Calculated properties

crystal; space group; method; remark; E_mix (ref. KNaTe and KAgTe, both P-62m) [meV atom⁻¹]
K3NaAg2Te3; Amm2; r2SCAN meta-GGA; doubtful: the cell and its end members may not have kept one structure; 3.828